Computed values

- tetragonal SnSiO₄ (space group I4₁/amd, tetragonal), neutral Si vacancy, 36-atom cell: GGA-PBE total magnetic moment per cell 4 Bohr magnetons, largest local spin magnetic moment μ_spin 0.696 Bohr magnetons
- Ga2AlP3 (space group C222), Cd substituting for Ga (site 1 of 3), 1 in 8: GGA-PBE (remark: doubtful) total magnetic moment per cell 0.174 Bohr magnetons, largest local spin magnetic moment μ_spin 0.017 Bohr magnetons
- trigonal CdZnSeTe (space group P3m1, trigonal), Sb at the Te position (next to 3 Cd and 1 Zn), 25% Sb: revTPSS (remark: doubtful) total magnetic moment per cell 0.174 Bohr magnetons, largest local spin magnetic moment μ_spin 0.065 Bohr magnetons
- cubic Ge₃N₄ (germanium nitride) (space group I4̄3d, cubic), C at the N position, 1 in 16: rSCAN total magnetic moment per cell 1 Bohr magnetons, largest local spin magnetic moment μ_spin 0.269 Bohr magnetons
- MgZn2S3 (space group P3m1), neutral Zn vacancy (site 2 of 2), 24-atom cell: GGA-PBEsol (remark: doubtful: the moment doesn't fit the electron count, so bands are partly filled on this k-mesh) total magnetic moment per cell 0.521 Bohr magnetons, largest local spin magnetic moment μ_spin 0.072 Bohr magnetons
- rhombohedral PbSnSTe (space group R3m, rhombohedral), neutral Te vacancy, 28-atom cell: r2SCAN0 total magnetic moment per cell 0.000 Bohr magnetons, largest local spin magnetic moment μ_spin 0.000 Bohr magnetons
- orthorhombic WMo₃S₈ (space group Imm2, orthorhombic), Sb at the Mo position (site 2 of 2), 1 in 6: r2SCAN+rVV10 total magnetic moment per cell 0.925 Bohr magnetons, largest local spin magnetic moment μ_spin 0.227 Bohr magnetons
- cubic GaAl₃N₄ (space group P4̄3m, cubic), neutral Al vacancy, 32-atom cell: PBE+D3 total magnetic moment per cell 3 Bohr magnetons, largest local spin magnetic moment μ_spin 0.551 Bohr magnetons
- CdCl₂ (cadmium chloride), neutral Cd vacancy in a sheet, 36-atom cell: HSEsol total magnetic moment per cell 2 Bohr magnetons, largest local spin magnetic moment μ_spin 0.185 Bohr magnetons
- hexagonal Ge₃Si₃N₈ (space group P6̄, hexagonal), neutral N self-interstitial, 28-atom cell: PBE+D3(BJ) total magnetic moment per cell 1 Bohr magnetons, largest local spin magnetic moment μ_spin 0.492 Bohr magnetons
- orthorhombic ScZnInO₄ (space group Imma, orthorhombic), neutral Zn-on-Sc antisite defect, 28-atom cell: GGA-PBE (remark: doubtful) total magnetic moment per cell 1 Bohr magnetons
- Ba2RuSnO6 (space group P4/mmm), Sb substituting for Sn, 1 in 4: HSE06 (remark: doubtful) total magnetic moment per cell 7 Bohr magnetons, largest local spin magnetic moment μ_spin 1.082 Bohr magnetons
- tetragonal Li₆VBr₈ (space group I4/mmm, tetragonal), Te at the Br position (6-fold site), 1 in 16: SCAN total magnetic moment per cell 4.998 Bohr magnetons, largest local spin magnetic moment μ_spin 2.431 Bohr magnetons
- trigonal Sn₂Ge₃Si₃ (space group P3m1, trigonal), Mn at the Si position (site 3 of 3), 1 in 12: LDA (remark: doubtful: the moment doesn't fit the electron count, so bands are partly filled on this k-mesh) total magnetic moment per cell 3.444 Bohr magnetons, largest local spin magnetic moment μ_spin 3.064 Bohr magnetons
- wurtzite magnesium telluride (space group P6₃mc, hexagonal), neutral Mg vacancy, 36-atom cell: r²SCAN total magnetic moment per cell 2 Bohr magnetons, largest local spin magnetic moment μ_spin 0.230 Bohr magnetons
- ScAl2InO6 (space group R3), neutral Al vacancy (site 2 of 2), 40-atom cell: GGA-PBEsol total magnetic moment per cell 3 Bohr magnetons, largest local spin magnetic moment μ_spin 0.311 Bohr magnetons